Simulation summary

## Ag<sub>2</sub>H<sub>6</sub>N<sub>2</sub>IBr [Pm, monoclinic]
HSE results
remark: doubtful: it includes the strain energy of another functional's geometry
enthalpy of mixing ΔH<sub>mix</sub> from the P21/m end members AgH<sub>3</sub>NBr and AgH<sub>3</sub>NI: 2.285 meV atom⁻¹